Calculated properties

Task: estimate the PBEsol result for the (10-10) surface plane of TiCrP (P-62m) (22.0 Å thick film) (remark: doubtful).
Answer: average distance from each atom to its closest neighbor 2.374 Å, film thickness (nucleus to nucleus) 20.62 Å and shortest interatomic distance 2.253 Å

Task: estimate the PBE result for the (100) surface plane of Li2Ag5 (C2/m) (9.6 Å thick film).
Answer: average distance from each atom to its closest neighbor 2.766 Å, film thickness (nucleus to nucleus) 8.817 Å and shortest interatomic distance 2.693 Å

Task: estimate the PBEsol result for the (010) surface plane of Pb3HgSeTe3 (Amm2) (12.1 Å thick film).
Answer: average distance from each atom to its closest neighbor 2.846 Å, film thickness (nucleus to nucleus) 12.20 Å and shortest interatomic distance 2.733 Å

Task: estimate the PBEsol result for the (0001) surface of MoFe3 (P63/mmc) (4.0 Å film).
Answer: average distance from each atom to its closest neighbor 2.357 Å, film thickness (nucleus to nucleus) 1.894 Å and shortest interatomic distance 2.350 Å